DFT results

CH3NHCH2 adsorbed on Si-terminated CoSi2(111) by optB88-vdW//rev-vdW-DF2 (remark: the same calculation in rev-vdW-DF2 missed its lab check) → formation energy relative to CH$_{4}$(g), NH$_{3}$(g) and H$_{2}$(g) 1.44 eV
nitrogen-on-oxygen substitutional defect in InGaZnO$_{4}$ (amorphous, low density, 5.53 g/cm³), at an O site originally bonded to Ga at 1.85 Å, Zn at 1.87 Å, Zn at 1.97 Å, Fermi level at the conduction band minimum, against ½N2 and ½O2 by HISS (remark: a learned potential made the glass; not checked against measurements, and a related check on crystals missed; a single hole may be bound too weakly; one site in one model) → formation energy in charge state 0 4.45 eV
cyclo-CCCHCHCHCH adsorbed on Ru(0001) by optB88-vdW//rev-vdW-DF2 (remark: the same calculation in rev-vdW-DF2 missed its lab check) → E$_{form}$ using CH$_{4}$ gas and H$_{2}$ gas as references 5.83 eV
adsorbed CN on Al/Ir-terminated IrAl(110) by r²SCAN+rVV10//rev-vdW-DF2 (remark: the same calculation in rev-vdW-DF2 missed its lab check) → formation energy relative to CH$_{4}$(g), NH$_{3}$(g) and H$_{2}$(g) 2.39 eV
F on O's site in amorphous In-Zn oxide (In:Zn = 1:1), at an O site originally bonded to Zn at 1.87 Å, Zn at 1.95 Å, In at 2.03 Å, Fermi level at the conduction band minimum, against ½F2 and ½O2 by r2SCAN (remark: a learned potential made the glass; not checked against measurements; one site in one model) → formation energy in charge state +1 -1.50 eV
N-for-O substitution in amorphous In-Ga oxide with 1 In to every 1 Ga, at an O site originally bonded to Ga at 1.83 Å, In at 2.09 Å, In at 2.10 Å, Fermi level at the conduction band minimum, against ½N2 and ½O2 by r2SCAN (remark: a learned potential made the glass; not checked against measurements, and a related check on crystals missed; one site in one model; includes a lasting rearrangement of the glass; the holes would rather be in the valence band) → formation energy in charge state +1 6.21 eV
near-interfacial V_O in an amorphous HfO$_{2}$/InGaZnO$_{4}$ bilayer, both layers amorphous, 6.5 Å into the amorphous InGaZnO4 from interface 2, at a site bonded to 1 Ga + 1 In + 1 Zn, Fermi level at the VBM of amorphous InGaZnO4, against O2 molecules by HSE06 (remark: one site in one model; a nearby site is lower; a lower state of another sort isn't counted; a lower structure may be missing; not checked against measurements) → defect formation energy in charge state +2 -0.31 eV
CNH/W(110) by r²SCAN+rVV10//rev-vdW-DF2 (remark: the same calculation in rev-vdW-DF2 missed its lab check) → formation energy relative to CH$_{4}$(g), NH$_{3}$(g) and H$_{2}$(g) 0.32 eV
Mo(cyclo[C(CH2CH2)CHCHCHCH])(EtCp) adsorbed on Mo(110) by RPBE//rev-vdW-DF2 (remark: the same calculation in rev-vdW-DF2 missed its lab check) → E$_{form}$ (ref. Mo(s), CH$_{4}$(g), H$_{2}$(g)) 15.65 eV
adsorbed C atom on CH-precovered Ir(111), CH precoverage 7.8 × 10¹⁴ cm⁻², 1.03 nm² cell by r²SCAN+rVV10//rev-vdW-DF2 (remark: the same calculation in rev-vdW-DF2 missed its lab check on clean surfaces) → E$_{form}$ using CH$_{4}$ gas and H$_{2}$ gas as references 2.32 eV, adsorption energy penalty vs. the clean surface (positive = weaker binding) 0.92 eV
Me-amd adsorbed on Al-terminated θ-CuAl2(001) precovered with 10.9 Al per nm², 1.46 nm² cell, Me-amd: N,N'-dimethylacetamidinate by optB88-vdW//rev-vdW-DF2 (remark: the same calculation in rev-vdW-DF2 missed its lab check on clean surfaces) → formation energy relative to CH$_{4}$(g), NH$_{3}$(g) and H$_{2}$(g) 2.22 eV, adsorption energy penalty vs. the clean surface (positive = weaker binding) 0.04 eV
CHC on the Co/Si-terminated CoSi(100) surface at an initial Si adatom coverage of 15.4 nm⁻², 1.17 nm² cell by rev-vdW-DF2 (remark: this method missed its lab check on clean surfaces; the surface itself rearranges) → E$_{form}$ using CH$_{4}$ gas and H$_{2}$ gas as references 2.60 eV, adsorption energy penalty vs. the clean surface (positive = weaker binding) -0.67 eV
N on O's site in amorphous In-Ga-Zn oxide (In:Ga:Zn = 2:3:1), at an O site originally bonded to Ga at 1.91 Å, Zn at 1.95 Å, Zn at 1.98 Å, In at 2.20 Å, Fermi level at the conduction band minimum, against ½N2 and ½O2 by HSE06 (remark: a learned potential made the glass; not checked against measurements, and a related check on crystals missed; one site in one model) → formation energy in charge state -1 3.31 eV
single Cl-for-O substitution in an amorphous oxide with cation composition In:Ga:Zn = 10:1:1, mean over sites, Fermi level at the conduction band minimum, against ½Cl2 and ½O2 by r2SCAN (remark: a learned potential made the glass; not checked against measurements; the sites that gave a value needn't be typical; some sites trap no further electrons; some of its traps are shallow in r2SCAN, and may ionise in a larger cell) → formation energy in charge state -1 3.02 eV
SiHI$_{2}$ on the Si-terminated IrSi(011) surface (axes b < a < c) by r²SCAN+rVV10//rev-vdW-DF2 (remark: the same calculation in rev-vdW-DF2 missed its lab check; some starts fell apart, so it may be short-lived) → formation energy relative to HI(g), SiH$_{4}$(g) and H$_{2}$(g) -3.78 eV
Rh(acac) adsorbed on Rh(111), acac: acetylacetonate by r²SCAN+rVV10//rev-vdW-DF2 (remark: the same calculation in rev-vdW-DF2 missed its lab check; the slab's lower magnetic state isn't used) → formation energy referenced to solid Rh and gas-phase CH$_{4}$, H$_{2}$O and H$_{2}$ 5.96 eV